According to r2SCAN, a dilute Au impurity in Ge₆₄Pt (R3̄m, rhombohedral) has an Au solution enthalpy of 0.31 eV, an Au solution enthalpy at saturation of 0.31 eV and a volume change per Au solute atom of 10.5 Å^3. At the r2SCAN level, Fe₂O₉Sr₃Te (C2/m, monoclinic) shows a site magnetic moment (max.) of 3.70 μ_B, a Js of 0.00 T and an E(lowest non-FM order) − E(FM) of -317 meV per magnetic atom. At the DD-RSH-CAM with spin-orbit coupling level, AlSb₃Sr₃ (Cmce, orthorhombic) shows a calculated DD-RSH-CAM minimum direct gap minus fundamental gap of 0.00 eV. According to RPBE, GeMnZn (100) (P4/nmm, tetragonal) (slab: large) has a RPBE ΔE_ads(*H) of -0.11 eV, a RPBE ΔE_ads(*N) of 0.01 eV and a difference in energy of adsorption (H minus N) at the GGA-RPBE level of -0.123 eV. At the r2SCAN level, C₃₆CoSi₃₅ (P3m1, trigonal) (remark: the magnetic order is undecided) shows a magnetic moment per atom of 0.01 μB per atom. At the r2SCAN level, FeCoGe4 (I422) shows an E_f of 0.12 eV per atom. At the r2SCAN level, SbSc₄Te₄ (C2/m, monoclinic) shows a mean specific surface energy of the Wulff polyhedron of 0.40 J m⁻², a proportion of the equilibrium particle surface occupied by the dominant facet type of 51 %, a flatness of the minimum-surface-energy crystal shape of 1.28, an elongation of the Wulff polyhedron of 1.04, a Wadell sphericity of the Wulff polyhedron of 0.84 and a formation energy of a 5 nm nanoparticle of -1.270 eV per atom. According to r2SCAN, D8m Si₃W₅ has a lowest E_f (antisite pair) of 2.07 eV. According to r2SCAN, ThCu2As2 (Pnma) has a rigidity modulus of 51 GPa and a Young modulus of 132 GPa. At the r2SCAN+rVV10 level, In₂NSr₄ (I4₁/amd, tetragonal) shows a density of 4.76 g/cm3, a formation energy ΔEcp relative to the most competing phases of -26 meV/atom, an E_coh per atom of 3.22 eV per atom and a density of states at the Fermi level of 0.43 per eV per atom. In experiments on In2NSr4 (I41/amd), the density is 4.69 g/cm³ (tetragonal, calculated from X-ray cell). According to r2SCAN, B₃O₆Sc (C2, monoclinic) has a self-trapped hole level depth of 2.47 eV and a self-trapping energy EST of a hole of 0.945 eV. According to r2SCAN+U, MgNi₂₄O₇₂Sr₂₃ (Cm, monoclinic) has a V/N of 12.0 Å³/atom.